First-principles data

1. unsupported 8-cation-layer (101) slab cleaved from ferroelectric o-HfO₂ (Pca21), polar axis: c, adsorbate: O as peroxide, atoms added per face per cell: 1, cell area: 36 Å²: r2SCAN+rVV10 (remark: not checked against measurements; it may have no barrier to the lower form; only metastable; the k-mesh can miss a band edge) IE (positive polar face) 4.06 eV, P+ surface electron affinity 2.21 eV, computed energy band gap (counting any surface states) 1.86 eV
2. unsupported 6-cation-layer slab model of the (100) surface of cubic fluorite CeO₂ (Fm-3m), -2% equibiaxial strain, adsorbate-free: r2SCAN+rVV10 (remark: the same calculation in HSE06 missed its lab check; the k-mesh can miss a band edge) depth of the bulk valence band maximum below the average of the two surface vacuum levels 7.66 eV
3. vacuum-separated Hf₀.₅Zr₀.₅O₂ (101) slab containing 6 cation planes and constructed from the tetragonal structure (space group P42/nmc), indexed with a 3.6 × 3.6 × 5.2 Å unit cell, Hf and Zr alternating plane by plane, unpassivated faces, 1 Be at Hf sites plus 1 vacant O site per 45 Å² cell, dopants in the next-to-outermost cation layer: one-shot HSE06 on r2SCAN+rVV10 orbitals and geometries (remark: not checked against measurements; the doped film is only metastable; the k-mesh can miss a band edge) ionization potential (IP) at the face nearest the dopants 7.00 eV, ionization energy at the surface far from the dopants 7.89 eV, dopant-side electron affinity 1.50 eV, electron affinity χ on the far side of the film 2.40 eV, computed energy band gap (counting any surface states) 5.50 eV
4. substrate-free ZrO₂ film 6 cation layers thick, cut parallel to the (1̄11) plane of the monoclinic P21/c crystal, 2 substitutional Sc (Zr site, central layers) and 1 V_O per 44 Å² supercell, clean slab: r2SCAN+rVV10 (remark: not checked against measurements; the k-mesh can miss a band edge) IP (surface with the higher vacuum level) 6.85 eV, ionization potential (IP) at the face with the lower vacuum level 6.73 eV, electron affinity of the surface with the higher vacuum level 3.18 eV, electron affinity E_ea of the termination with the lower vacuum energy 3.06 eV, computed energy band gap (counting any surface states) 3.68 eV
5. unsupported 6-cation-layer (100) slab cleaved from ferroelectric o-ZrO₂ (Pca21), polar axis c, 1×2 cell, bare, 1 Hf for Zr per 51 Å² cell, dopants in the middle layers: one-shot HSE06 on r2SCAN+rVV10 orbitals and geometries (remark: not checked against measurements; the doped film is only metastable; the k-mesh can miss a band edge) ionization energy averaged over both surfaces 8.33 eV, electron affinity averaged over both surfaces 3.13 eV, computed energy band gap (counting any surface states) 5.20 eV
6. substrate-free ZrO₂ film 6 cation layers thick, cut parallel to the (111) plane of the monoclinic P21/c crystal, gadolinium doping in the outermost cation plane, 2 Gd in place of Zr plus 1 O vacancy per 49 Å², bare surfaces: r2SCAN+rVV10 (remark: not checked against measurements; the k-mesh can miss a band edge; 4f levels left out) ionization potential (IP) at the face nearest the dopants 6.61 eV, ionization energy at the surface far from the dopants 6.89 eV, dopant-side electron affinity 2.64 eV, electron affinity χ on the far side of the film 2.92 eV, computed energy band gap (counting any surface states) 3.97 eV
7. unsupported (0001) film of hexagonal (P-3m1) La₂O₃, 6 cation layers thick, 1 Lu on La sites per 53 Å² surface cell, in the first cation layer, 2×2 supercell, bare, hkl referred to 3.9 × 3.9 × 6.1 Å: r2SCAN+rVV10 (remark: not checked against measurements; the k-mesh can miss a band edge; 4f levels left out) ionization potential (IP) at the face nearest the dopants 5.44 eV, ionization energy at the surface far from the dopants 5.63 eV, dopant-side electron affinity 1.28 eV, electron affinity χ on the far side of the film 1.47 eV, computed energy band gap (counting any surface states) 4.16 eV
8. unsupported (101) slab of rutile SnO₂ (space group P42/mnm) containing 3 cation layers, zero adsorbate coverage: r2SCAN+rVV10 (remark: the same calculation in HSE06 missed its lab check; the k-mesh can miss a band edge) depth of the bulk valence band maximum below the average of the two surface vacuum levels 7.92 eV
9. isolated slab of 7 cation layers cleaved from bulk α-Al₂O₃ (corundum, R3̄c) along the (0001) plane, indexed on a 4.8 × 4.8 × 13.0 Å cell, 2×2 cell, bare, doped with 2 N for O and 1 O vacancy per 78 Å² cell, dopants in the second cation layer: one-shot HSE06 on r2SCAN+rVV10 orbitals and geometries (remark: not checked against measurements; includes a move of the O vacancy to the surface; the k-mesh can miss a band edge) ionization potential (IP) at the face nearest the dopants 6.92 eV, ionization energy at the surface far from the dopants 6.03 eV, dopant-side electron affinity 2.13 eV, electron affinity χ on the far side of the film 1.24 eV, computed energy band gap (counting any surface states) 4.79 eV
10. substrate-free ZrO₂ film 6 cation layers thick, cut parallel to the (1̄11) plane of the monoclinic P21/c crystal, calcium doping in the outermost cation plane, 1 Ca in place of Zr plus 1 O vacancy per 44 Å², bare surfaces: r2SCAN+rVV10 (remark: not checked against measurements; the k-mesh can miss a band edge) ionization potential (IP) at the face nearest the dopants 6.01 eV, ionization energy at the surface far from the dopants 6.85 eV, dopant-side electron affinity 2.12 eV, electron affinity χ on the far side of the film 2.95 eV, computed energy band gap (counting any surface states) 3.89 eV
11. unsupported (0001) film of hexagonal (P-3m1) La₂O₃, 4 cation layers thick, O-rich ending with 2 added O per face as peroxide per 53 Å² cell, 2×2, hkl relative to a 3.9 Å × 3.9 Å × 6.1 Å cell: r2SCAN+rVV10 (remark: not checked against measurements; the k-mesh can miss a band edge) ionization energy averaged over both surfaces 5.41 eV, electron affinity averaged over both surfaces 1.29 eV, computed energy band gap (counting any surface states) 4.12 eV
12. unsupported (110) slab of rutile TiO₂ (space group P42/mnm) containing 6 cation layers, bare 2×1 supercell of 38 Å² with 1 Ge substituting for Ti, dopants in the surface cation layer: r2SCAN+rVV10 (remark: not checked against measurements; the k-mesh can miss a band edge) ionization potential (IP) at the face nearest the dopants 7.64 eV, ionization energy at the surface far from the dopants 7.62 eV, dopant-side electron affinity 5.57 eV, electron affinity χ on the far side of the film 5.55 eV, computed energy band gap (counting any surface states) 2.07 eV
13. a free-standing (110) film of 6 cation layers cut from tetragonal (P42/nmc) ZrO2, indexed on a 3.6 × 3.6 × 5.2 Å cell, with 1 HCl taken up on each face per 26 Å² cell: one-shot HSE06 on r2SCAN+rVV10 orbitals and geometries (remark: not checked against measurements; it may have no barrier to the lower form; sensitive to the arrangement of H; only metastable; the k-mesh can miss a band edge) IP (surface with the higher vacuum level) 7.92 eV, ionization potential (IP) at the face with the lower vacuum level 7.79 eV, electron affinity of the surface with the higher vacuum level 2.86 eV, electron affinity E_ea of the termination with the lower vacuum energy 2.73 eV, computed energy band gap (counting any surface states) 5.06 eV
14. a free-standing (001) film of 10 cation layers cut from rutile (P42/mnm) GeO2, 2×2 cell, with 8 H2O taken up on each face per 78 Å² cell: one-shot HSE06 on r2SCAN+rVV10 orbitals and geometries (remark: not checked against measurements; sensitive to the arrangement of H; the k-mesh can miss a band edge) ionization energy averaged over both surfaces 7.28 eV, electron affinity averaged over both surfaces 3.18 eV, computed energy band gap (counting any surface states) 4.10 eV
15. substrate-free ZrO₂ film 6 cation layers thick, cut parallel to the (1̄11) plane of the monoclinic P21/c crystal, with 2 H2O taken up on each face, doped with 1 La for Zr and 1 interstitial H per 44 Å² cell, dopants in the second cation layer: one-shot HSE06 on r2SCAN+rVV10 orbitals and geometries (remark: not checked against measurements; sensitive to the arrangement of H; the k-mesh can miss a band edge) ionization potential (IP) at the face nearest the dopants 7.12 eV, ionization energy at the surface far from the dopants 7.36 eV, dopant-side electron affinity 1.72 eV, electron affinity χ on the far side of the film 1.96 eV, computed energy band gap (counting any surface states) 5.40 eV
16. substrate-free HfO₂ film 6 cation layers thick, cut parallel to the (1̄11) plane of the monoclinic P21/c crystal, 2×1 cell, bare, 2 Y_Hf + 1 V_O per 87 Å² cell, dopants in the second cation layer: one-shot HSE06 on r2SCAN+rVV10 orbitals and geometries (remark: not checked against measurements; includes a move of the O vacancy to the surface; the k-mesh can miss a band edge) ionization potential (IP) at the face nearest the dopants 7.26 eV, ionization energy at the surface far from the dopants 7.60 eV, dopant-side electron affinity 1.82 eV, electron affinity χ on the far side of the film 2.16 eV, computed energy band gap (counting any surface states) 5.44 eV